DFT results

crystal & symmetry & case & method & remark & result & experimental value \\
\hline
ordered Cd$_{0.5}$Zn$_{0.5}$S$_{0.5}$Se$_{0.5}$ & P3m1, #156 & - & DFT-LDA & - & average volume per atom 23 Å^3/atom & - \\
GaP & - & - & GFN1-xTB (tight binding) & - & bulk modulus K 69 GPa & bulk modulus 88.7 GPa (zincblende) \\
GaB$_{3}$N$_{4}$ & Imm2, #44 & at p = 3 GPa & DFT-LDA & doubtful & hole eff. mass (directional harmonic avg.) 0.774 mₑ & - \\
WMo3O12 & Pm & +0.75% uniaxial strain along [100] & HSE06@PBE & - & theoretical min. direct gap 4.095 eV & - \\
IrPtAgAl & P4mm & on the lattice of CoPtAgAl & DFT (PBE) & - & density of states within about 0.2 eV of the Fermi energy 0.535 states/eV per atom; mean carrier speed at the Fermi energy 5.169 10⁵ m/s; orientationally averaged unscreened plasma frequency 5.564 eV; ħω_p,ab 5.993 eV; ħω_p,c 4.588 eV; product of resistivity and electron mean free path, averaged over directions 9.913 10⁻¹⁶ Ω m² & - \\
InS & - & isolated sheet, using the InSe cell parameters & HSE06 hybrid DFT & - & ionisation energy 6.6 eV & - \\
Cs2Au2Br5I & Fmm2 & - & DFT (PBEsol) & doubtful: it includes the strain energy of another functional's geometry & ΔH$_{f}$ -1.0 eV atom⁻¹ & - \\
SiSSe & P3m1, #156 & - & DFT-LDA & - & electron band mass 0.31 mₑ & - \\
In$_{2}$Sc$_{2}$YN$_{5}$ & Imm2, #44 & under biaxial strain of -0.8% in the (001) plane & DFT (PBEsol) & doubtful & low-frequency dielectric constant 48 & - \\
WZrHf$_{2}$N$_{4}$ & P2/m, #10 & - & optB86b-vdW & doubtful: it includes the strain energy of another functional's geometry & ΔH$_{f}$ -1.5 eV atom⁻¹ & - \\
Bi$_{3}$Eu & P4/mmm, #123 & ε$_{biax}$ = +1.5% in the (001) plane, all other strains zero & WC & - & net spin moment 0.0 Bohr magnetons per atom & - \\
La2GaAlO6 & P4/mmm & - & DFT (PBEsol) & doubtful & hole eff. mass (directional harmonic avg.) 0.916 mₑ & - \\